The reaction C5H14NSi* → CH2* + C4H12NSi* at a full inhibitor layer of (dimethylamino)trimethylsilane (bound by SiMe3(NMe2) → SiC5H14N* + ½ H2; 2.0 per nm²) on clean (110) surface of tungsten (lateral cell area: 1.48 nm²) was studied in r2SCAN+rVV10, where its Bader charge of the reacting W atom at the transition state equals 0.28 e, its Bader charge of the reacting Si atom at the transition state equals 2.54 e, its Bader charge of the reacting C atom at the transition state equals -1.14 e and its Bader charge of the reacting N atom at the transition state equals -1.45 e.